Calculated properties

PBEsol on r2SCAN+rVV10 geometries run on a free-standing (001) film of 12 cation layers cut from rutile (P42/mnm) TiO2, bare (remark: not checked against measurements; these methods wrongly put other TiO2 phases below rutile) finished: relative energy with respect to the bulk rutile phase (P42/mnm) = 290.9 meV per cation